Ca<sub>2</sub>Hf<sub>3</sub>O<sub>8</sub> in C2/m, T = 300 K
functional: r²SCAN
upper cut-off frequency enclosing 50% of the integrated spectral thermal conductivity κ(ω) for 100 nm grains: 68 cm-1
upper cut-off frequency enclosing 90% of the integrated spectral thermal conductivity κ(ω) for 100 nm grains: 225 cm-1

Na<sub>2</sub>MnCl<sub>4</sub> in Pbam, T = 300 K
functional: r²SCAN+U
upper cut-off frequency enclosing 50% of the integrated spectral thermal conductivity κ(ω) for 100 nm grains: 56 cm-1
upper cut-off frequency enclosing 90% of the integrated spectral thermal conductivity κ(ω) for 100 nm grains: 172 cm-1

Sr<sub>2</sub>CaS<sub>3</sub> in P-3m1, T = 300 K
functional: r²SCAN+rVV10
upper cut-off frequency enclosing 50% of the integrated spectral thermal conductivity κ(ω) for 100 nm grains: 93 cm-1
upper cut-off frequency enclosing 90% of the integrated spectral thermal conductivity κ(ω) for 100 nm grains: 187 cm-1

VO2F in Pnma, at 600 K
functional: r²SCAN+rVV10
upper cut-off frequency enclosing 50% of the integrated spectral thermal conductivity κ(ω) for 100 nm grains: 106 cm-1
upper cut-off frequency enclosing 90% of the integrated spectral thermal conductivity κ(ω) for 100 nm grains: 671 cm-1